{"compound": "Mg6PtAg", "space_group": "I4/mmm", "method": "HSE06", "lowest Γ-point phonon frequency excluding acoustic modes (imaginary reported as negative) [cm⁻¹]": 51.04}
{"compound": "BaAgSeF", "space_group": "P4/nmm", "system": "+1% uniaxial strain along [100]", "method": "PET-OMAD-S+D3(BJ) (machine-learned potential)", "lowest Γ-point phonon frequency excluding acoustic modes (imaginary reported as negative) [cm⁻¹]": 57.69}
{"compound": "OsSc2Zn3", "space_group": "P4/mmm", "system": "on the lattice of Mg3Sc2Os", "method": "SevenNet-0 (machine-learned potential)", "lowest Γ-point phonon frequency excluding acoustic modes (imaginary reported as negative) [cm⁻¹]": 10.33}
{"compound": "ordered Ta0.5Nb0.5W0.5Mo0.5", "space_group": "I4/mmm", "system": "-0.5% biaxial strain in the (001) plane", "method": "r2SCAN", "lowest Γ-point phonon frequency excluding acoustic modes (imaginary reported as negative) [cm⁻¹]": 119.7}
{"compound": "GeIrPt2", "space_group": "Fmmm", "method": "PBEsol", "lowest Γ-point phonon frequency excluding acoustic modes (imaginary reported as negative) [cm⁻¹]": 42.24, "λe-ph": 0.408, "mean free path of electrons at 300 K [nm]": 3.250}
{"compound": "ordered Si0.5Ge0.375Sn0.125", "space_group": "Pm", "method": "PET-OMAD-S (machine-learned potential)", "lowest Γ-point phonon frequency excluding acoustic modes (imaginary reported as negative) [cm⁻¹]": 50.24}
{"compound": "ordered BeSiP1.5Sb0.5", "space_group": "C2", "method": "PET-OMat-S (machine-learned potential)", "lowest Γ-point phonon frequency excluding acoustic modes (imaginary reported as negative) [cm⁻¹]": 134.0}
{"compound": "ordered Cd0.6Hg0.4Te", "space_group": "I-4m2", "method": "Stillinger-Weber (force field)", "lowest Γ-point phonon frequency excluding acoustic modes (imaginary reported as negative) [cm⁻¹]": 34.86}
{"compound": "RbPbIrH6", "space_group": "P3m1", "method": "PBEsol", "lowest Γ-point phonon frequency excluding acoustic modes (imaginary reported as negative) [cm⁻¹]": 58.26, "direction-averaged optical dielectric constant": 5.403, "mean long-wavelength refractive index": 2.325, "refractive index difference ne − no": -0.567}
{"compound": "CuHfTi", "space_group": "I4mm", "system": "+3% uniaxial strain along [100]", "method": "PET-OMat-S (machine-learned potential)", "lowest Γ-point phonon frequency excluding acoustic modes (imaginary reported as negative) [cm⁻¹]": 131.5}
{"compound": "CN", "space_group": "Pnnm", "method": "PET-OMat-S (machine-learned potential)", "lowest Γ-point phonon frequency excluding acoustic modes (imaginary reported as negative) [cm⁻¹]": 360.8}
{"compound": "Al3BaMg", "space_group": "I-4m2", "system": "+1% uniaxial strain along [100]", "method": "SevenNet-l3i5 (machine-learned potential)", "lowest Γ-point phonon frequency excluding acoustic modes (imaginary reported as negative) [cm⁻¹]": 83.85}
{"compound": "K2InI5", "space_group": "C2", "method": "PET-MAD-S 1.6 (machine-learned potential)", "lowest Γ-point phonon frequency excluding acoustic modes (imaginary reported as negative) [cm⁻¹]": 16.79}
{"compound": "Ge5HfN8", "space_group": "R-3m", "method": "PBEsol", "lowest Γ-point phonon frequency excluding acoustic modes (imaginary reported as negative) [cm⁻¹]": 77.36}
{"compound": "IrCu2", "space_group": "P-3m1", "method": "r2SCAN", "lowest Γ-point phonon frequency excluding acoustic modes (imaginary reported as negative) [cm⁻¹]": 90.67, "phonon contribution to the basal-plane electrical resistivity at 300 K [uOhm cm]": 10.60, "c-axis resistivity due to electron-phonon scattering at 300 K [uOhm cm]": 8.467, "λe-ph": 0.334, "mean free path of electrons at 300 K [nm]": 9.700}
{"compound": "ZnHg6Te7", "space_group": "R3m", "method": "r2SCAN", "lowest Γ-point phonon frequency excluding acoustic modes (imaginary reported as negative) [cm⁻¹]": 13.76}
{"compound": "PbRb2Sb2", "space_group": "Ibam", "method": "HSE06", "lowest Γ-point phonon frequency excluding acoustic modes (imaginary reported as negative) [cm⁻¹]": 29.38}
{"compound": "CuAgZnSiSTe3", "space_group": "P1", "system": "-1.6% biaxial strain in the (001) plane", "method": "PBEsol", "lowest Γ-point phonon frequency excluding acoustic modes (imaginary reported as negative) [cm⁻¹]": 39.96}
{"compound": "CoFe8", "space_group": "I4/mmm", "method": "PET-OMat-S (machine-learned potential)", "lowest Γ-point phonon frequency excluding acoustic modes (imaginary reported as negative) [cm⁻¹]": 181.2}
{"compound": "GeHf2N", "space_group": "P63/mmc", "method": "HSE06", "lowest Γ-point phonon frequency excluding acoustic modes (imaginary reported as negative) [cm⁻¹]": 64.66}
{"compound": "W3Hg", "space_group": "Pm-3n", "method": "PBEsol", "lowest Γ-point phonon frequency excluding acoustic modes (imaginary reported as negative) [cm⁻¹]": 64.28}
{"compound": "Au5Cu3", "space_group": "P4/mmm", "method": "PBEsol", "lowest Γ-point phonon frequency excluding acoustic modes (imaginary reported as negative) [cm⁻¹]": 37.66, "phonon contribution to the basal-plane electrical resistivity at 300 K [uOhm cm]": 3.248, "c-axis resistivity due to electron-phonon scattering at 300 K [uOhm cm]": 3.697, "λe-ph": 0.191, "mean free path of electrons at 300 K [nm]": 28.20}
{"compound": "ordered In0.5Ga0.375Al0.125Sb", "space_group": "P-4m2", "method": "r2SCAN", "lowest Γ-point phonon frequency excluding acoustic modes (imaginary reported as negative) [cm⁻¹]": 28.69, "mean κ_lat (T = 300 K) [W/m-K]": 12.99, "lattice thermal conductivity perpendicular to the c axis at 300 K [W/m-K]": 14.48, "c-axis phonon thermal conductivity κph at T = 300 K [W/m-K]": 9.992, "mean phonon thermal conductivity κph at 300 K, excluding phonon-isotope scattering [W/m-K]": 13.11}
{"compound": "Hg3SSeTe", "space_group": "Cm", "method": "PBEsol", "lowest Γ-point phonon frequency excluding acoustic modes (imaginary reported as negative) [cm⁻¹]": 20.24}